Computed values

When SrCo2SbO6 (P312, trigonal) is calculated with r2SCAN+U, the E_form is -1.9 eV per atom.

We ran r2SCAN+rVV10 on Ba2Ca2P2O (I4/mmm) and found that its theoretical smallest direct band-gap energy Eg,dir is 0.76 eV.